At the HSE06 level, TiO2 in P42/mnm (on the lattice of SnO2) shows a calculated band gap of 2.79 eV. When unstrained TiO2 (rutile, P42/mnm) is measured, the band gap is 3.03 eV.